Computed values

PBEsol gives Mg2CdZnTe4 (space group Pm) a me* of 0.11 m₀.
r²SCAN predicts that VRaF₆ (space group R3̄m, #166) (remark: doubtful) has a me* of 7.78 m₀.